Calculated properties

formula & symmetry & system & theory & ⟨v_F⟩ [×10⁵ m/s] \\
\hline
Ca5Au4 & P21/c & r2SCAN structure, axes c < a < b & HSE06 & 5.18 \\